formula	space group	functional	result
Ca2CdAs2	Cmc21, No. 36	r²SCAN+rVV10	electron effective mass m* 0.19 m₀
Pt3AuB	R-3m, No. 166	DFT-r2SCAN	shear modulus μ 48.0 GPa; modulus of elasticity in tension 134 GPa; ν 0.40; mass density 18.1 g/cm³; K 213 GPa; elastic anisotropy (universal index) 2.0
RbCdAlF6	Imma, No. 74	DFT-r2SCAN	principal component of the electric field gradient at the aluminum site 1.56 ×10²¹ V/m²; Al quadrupolar asymmetry parameter η_Q 0.05; magnitude of e²qQ/h at the Al site 5.53 MHz; maximum aluminum nuclear quadrupole resonance (NQR) frequency 1.66 MHz
Li2SnGeCl6	R3, No. 146	r²SCAN + spin-orbit coupling	valence-band spin-splitting energy 7 meV; conduction-band spin splitting 36 meV; coefficient α of the linear-in-k spin splitting in the conduction band 0.29 eV Å
ScGeTe3	P21/m, No. 11	r²SCAN+rVV10	stiffness coefficient c46 -0.9 GPa
La4Co4Ga	C2/m	DFT-r2SCAN	stiffness coefficient c11 55.1 GPa; stiffness coefficient c12 43.7 GPa; stiffness coefficient c13 51.6 GPa; stiffness coefficient c22 100 GPa; stiffness coefficient c23 43.6 GPa; stiffness coefficient c33 88.4 GPa
MnFe2Ge3	Cmmm, No. 65	DFT-r2SCAN	shear modulus μ 72.0 GPa; modulus of elasticity in tension 176 GPa; ν 0.22; mass density 7.23 g/cm³; K 106 GPa; elastic anisotropy (universal index) 0.38
ZrTi4S8	R-3m, No. 166	DFT-r2SCAN	mean atomic volume 18.9 A^3/atom
Pt9In2Bi	P4/mmm, No. 123	DFT-r2SCAN	average QTAIM charge of Pt -0.37 e; average QTAIM charge of In 1.14 e; average QTAIM charge of Bi 1.07 e
K2Sc2SnS6	C2/m, No. 12	r²SCAN+rVV10	first-neighbor distance r(Sn–S) 2.56 Å; first-neighbor distance r(Sc–S) 2.59 Å; first-neighbor distance r(K–S) 3.15 Å
La2PdCu6Al3	P2/m	DFT-r2SCAN	L* 76; CIE a* 5; CIELAB b* (+ yellow, − blue) 1; CIELAB chroma C* 5
Mg4TaRh5	P4/mmm	DFT-r2SCAN	N(E_F) including spin-orbit coupling 0.37 per eV per atom; binding energy per atom relative to free atoms (SOC included) 4.62 eV per atom